First-principles data

MnTe (space group F-43m) by DFT-LDA → magnetic moment per atom 2.25 Bohr magnetons per atom
cubic GdAu₂Mg (space group No. 225) by LDA+U → magnetic moment per atom 1.82 Bohr magnetons per atom
tetragonal Tl₂MnSnTe₄ (space group No. 121), +2% biaxial strain in the (001) plane by BLYP → magnetic moment per atom 0.00 Bohr magnetons per atom
tetragonal Na₃MnCl₅ (space group No. 140) by HISS → magnetic moment per atom 0.56 Bohr magnetons per atom
tetragonal LaFe₄Al₈ (space group No. 139), at 5 GPa by r²SCAN+rVV10 → magnetic moment per atom 0.54 Bohr magnetons per atom
tetragonal HgCoC₄N₄Se₄ (space group No. 82) by HISS → magnetic moment per atom 0.21 Bohr magnetons per atom
UIr2Ge2 (space group I4/mmm) by r2SCAN meta-GGA (remark: not the ground state) → magnetic moment per atom 0.50 Bohr magnetons per atom
triclinic CuS₂C₂O₆F₆ (space group No. 2), -1.5% uniaxial strain along [010] by rev-vdW-DF2 → magnetic moment per atom 0.06 Bohr magnetons per atom
orthorhombic Fe₄Co₂PtNi₃ (space group No. 38) by DFT (PBEsol) → magnetic moment per atom 1.57 Bohr magnetons per atom
BaLaMn2S5 (space group P4/mmm), +1.5% biaxial strain in the (001) plane, other dimensions held by r2SCAN meta-GGA → magnetic moment per atom 1.00 Bohr magnetons per atom
SmAuO3 (space group Pm-3m) by DFT (PBEsol) → magnetic moment per atom 1.09 Bohr magnetons per atom
MnFe11Pt4Pd2Ni2 (space group I4mm) by r2SCAN meta-GGA → magnetic moment per atom 2.04 Bohr magnetons per atom